DFT results

Q: What does PBE give for CaRh2 [Fd-3m]?
A: The lowest optical phonon at the zone centre (negative if imaginary) is 90.04 cm⁻¹.

Q: What does PBEsol give for Ba₄NaOSb₃ [I4/mcm]?
A: The lowest optical phonon at the zone centre (negative if imaginary) is 49.05 cm⁻¹.

Task: estimate the vdW-DF-cx result for BN [P63/mmc] (+1% biaxial strain in the (0001) plane).
Answer: lowest optical phonon at the zone centre (negative if imaginary) 43.57 cm⁻¹

Task: estimate the PET-OMat-S+D3(BJ) (machine-learned potential) result for CdHgSTe [P3m1] (biaxially strained by +0.8% in the (0001) plane).
Answer: lowest optical phonon at the zone centre (negative if imaginary) 14.76 cm⁻¹

Q: What does MACE-MPA-0+D3(BJ) (machine-learned potential) give for AgIO₄ [I4̄2m] (biaxially strained by -1% in the (001) plane) (remark: doubtful: it relaxed to a cell whose proportions differ from the given one's by over 8%)?
A: The lowest optical phonon at the zone centre (negative if imaginary) is 45.82 cm⁻¹.

Q: What does MACE-MPA-0 (machine-learned potential) give for scandium zinc aluminum oxide (ScZnAlO₄) [R3m] (biaxially strained by -3% in the (0001) plane)?
A: The lowest optical phonon at the zone centre (negative if imaginary) is 105.2 cm⁻¹.

Q: What does PET-OMat-S (machine-learned potential) give for α-NiS ((0001)-plane biaxial strain: +2.4%, cell clamped out of plane)?
A: The lowest optical phonon at the zone centre (negative if imaginary) is 77.92 cm⁻¹.

Task: estimate the PBEsol result for SnCdF4 [R-3m].
Answer: lowest optical phonon at the zone centre (negative if imaginary) 67.08 cm⁻¹

Task: estimate the MACE-MPA-0 (machine-learned potential) result for MgHgSe2 [R3m].
Answer: lowest optical phonon at the zone centre (negative if imaginary) 36.75 cm⁻¹

Task: estimate the PET-OMat-S (machine-learned potential) result for tungsten niobium silicide (WNbSi₂) [R3̄m].
Answer: lowest optical phonon at the zone centre (negative if imaginary) 75.74 cm⁻¹

Q: What does r2SCAN give for cesium gold sulfide (Cs₄Au₆S₅) [P31m] (ε_[0001] = +0.5%, uniaxial)?
A: The lowest optical phonon at the zone centre (negative if imaginary) is 24.21 cm⁻¹, the mean electronic relative permittivity is 4.128, the long-wavelength refractive index (mean over directions) is 2.032 and the birefringence (extraordinary less ordinary index) is -0.251.

Task: estimate the PBEsol result for Br₂CsIPb [P4/mmm] (uniaxially strained by +1.6% along [110], zero transverse strain).
Answer: lowest optical phonon at the zone centre (negative if imaginary) -28.76 cm⁻¹

Q: What does PET-OMat-S (machine-learned potential) give for GeSc2Te4 [I-4m2]?
A: The lowest optical phonon at the zone centre (negative if imaginary) is -50.16 cm⁻¹.

Q: What does PBEsol give for aluminum scandium nitride (Al₂ScN₃) [P3m1]?
A: The lowest optical phonon at the zone centre (negative if imaginary) is 79.19 cm⁻¹, the mean electronic relative permittivity is 5.532, the long-wavelength refractive index (mean over directions) is 2.352 and the birefringence (extraordinary less ordinary index) is -0.011.

Task: estimate the PBE result for strontium lead hafnium oxide (Sr₂PbHf₃O₉) [P4/mmm].
Answer: lowest optical phonon at the zone centre (negative if imaginary) -79.52 cm⁻¹

Q: What does SevenNet-l3i5 (machine-learned potential) give for chromium molybdenum nitride (CrMoN₂) [P3̄m1]?
A: The lowest optical phonon at the zone centre (negative if imaginary) is 81.46 cm⁻¹.

Q: What does SevenNet-l3i5 (machine-learned potential) give for AgBaLaTeO6 [F-43m]?
A: The lowest optical phonon at the zone centre (negative if imaginary) is -230.8 cm⁻¹.

Task: estimate the revPBE result for intermetallic TaAu₇ [Im3̄m].
Answer: lowest optical phonon at the zone centre (negative if imaginary) -47.39 cm⁻¹

Q: What does PBEsol give for Mg4SnSiO8 [P3m1]?
A: The lowest optical phonon at the zone centre (negative if imaginary) is 97.52 cm⁻¹, the mean electronic relative permittivity is 3.242, the long-wavelength refractive index (mean over directions) is 1.801 and the birefringence (extraordinary less ordinary index) is 0.064.

Task: estimate the PET-OMat-S (machine-learned potential) result for intermetallic KBaAu₂Al₂ [Cm].
Answer: lowest optical phonon at the zone centre (negative if imaginary) 37.41 cm⁻¹

Q: What does MACE-MPA-0 (machine-learned potential) give for CeORbSe [Pmm2]?
A: The lowest optical phonon at the zone centre (negative if imaginary) is 46.29 cm⁻¹.

Task: estimate the GFN1-xTB (tight binding) result for HfV3N4 [P4/mmm].
Answer: lowest optical phonon at the zone centre (negative if imaginary) -87.38 cm⁻¹

Task: estimate the PET-OMAD-S (machine-learned potential) result for 4H-Cu [P6₃/mmc].
Answer: lowest optical phonon at the zone centre (negative if imaginary) 77.40 cm⁻¹

Task: estimate the PET-OMAD-S (machine-learned potential) result for WSiC2 [Cm].
Answer: lowest optical phonon at the zone centre (negative if imaginary) 56.21 cm⁻¹